Computed values

[r2SCAN+rVV10] amorphous Si4O5N2, reaction Si-O + HBr → Si-Br + H-O of one molecule with one Si-O bond, at one 1.62 Å bond picked for a low transition state, with the attacked Si bonded to 2 O and 2 N, and the leaving O to 2 Si at an angle of 132° to the bond (remark: a learned potential made the glass; the attacked bond doesn't fully break): zero-point correction to the transition-state energy (relative to the free gas and the empty glass) = 0.09 eV, zero-point correction to the reaction energy (from the free gas and the empty glass) = 0.13 eV